Simulation summary

Formula, Symmetry, Theory, Principal component of the electric field gradient at the tungsten site [×10²¹ V/m²], Tungsten electric field gradient (EFG) asymmetry parameter
WOF3, C2/m, r²SCAN+U+rVV10, 23.8, 0.08